DFT results

| Crystal | Space group | Case | Method | Drude plasma frequency [eV] |
|---|---|---|---|---|
| tetragonal Ti3Si | No. 86 | wavelength: 633, thickness: 10 | PBEsol, from the optical spectrum | 1.48 |
| epsilon-Fe3Ge | - | - | r²SCAN, from the optical spectrum | 4.96 |
| tetragonal Cr5B3 | No. 140 | - | r²SCAN, from the optical spectrum | 4.58 |
| tetragonal Sn3Te | No. 123 | - | r²SCAN+rVV10, from the optical spectrum | 6.58 |
| hexagonal Mn3Fe2Si3 | No. 193 | - | r²SCAN, from the optical spectrum | 3.36 |
| orthorhombic Hf4ZnN2 | No. 63 | - | r²SCAN+rVV10, from the optical spectrum | 3.63 |
| trigonal Li5H4 | No. 164 | - | r²SCAN+rVV10, from the optical spectrum | 2.71 |
| tetragonal VNi5Cu2 | No. 139 | - | r²SCAN, from the optical spectrum | 3.17 |
| monoclinic Ta2Cr2C3 | No. 12 | wavelength: 555, thickness: 200 | PBEsol, from the optical spectrum | 3.29 |
| Ti3SnC2 MAX phase | - | - | r²SCAN, from the optical spectrum | 4.00 |
| monoclinic InTe5 | No. 8 | - | r²SCAN+rVV10, from the optical spectrum | 4.92 |
| Sr3Zn2Bi4 | C2/m | - | r²SCAN, from the optical spectrum | 1.98 |
| orthorhombic Sc12Co5Al | No. 71 | wavelength: 633, thickness: 10 | PBEsol, from the optical spectrum | 1.42 |
| orthorhombic LaYCu10 | No. 47 | - | r²SCAN, from the optical spectrum | 4.98 |
| Zr3As | P42/n | - | r²SCAN, from the optical spectrum | 1.57 |
| hexagonal DyMgPd | No. 189 | - | r²SCAN, from the optical spectrum | 3.48 |